Calculated properties

## Mg4TeSeCl4 (space group C2/m)
rev-vdW-DF2 results
computed band gap: 1.74 eV

## FeSc2Si2 (space group C2/m), (010)-oriented surface, d_slab = 3.9 Å
MACE-MPA-0 (machine-learned potential) results
surface energy: 1.78 J/m²

## CuNi4Pt5 (space group P4/mmm)
r²SCAN results
volume: 13.2 Å³ per atom

## NiPdSr2As4 (space group Pm), cadmium-for-palladium substitution (CdPd), 1 out of 4
GGA-PBEsol results
remark: doubtful: the average over energy may be far from the value at the Fermi level itself, and can even change the other way
density of states within about 0.4 eV of the Fermi level: 0.411 states/eV per atom

## TaO (space group Pm-3m)
WC results
density of states within about 0.4 eV of the Fermi level: 0.332 states/eV per atom

## Pt3CuNi4Co2 (space group C2)
GGA-PBEsol results
density of states within about 0.4 eV of the Fermi level: 1.254 states/eV per atom
spin polarisation near the Fermi level: -47.41 %
largest spin moment on one atom: 1.817 μB
energy of mixing from CoNi2Cu2 and CoNi2Pt2 in the Imm2 structure: -10.31 meV/atom

## Pd3Ni (space group P63/mmc), (0001) surface, 4.4 Å film
GGA-PBEsol results
density of states within about 0.2 eV of the Fermi level: 1.689 states/eV per atom
spin polarisation near the Fermi level: -68.35 %
largest spin moment on one atom: 1.046 μB

## Y3InO (space group P63/mmc)
r2SCAN+D3(BJ)-ATM results
density of states within about 0.4 eV of the Fermi level: 0.799 states/eV per atom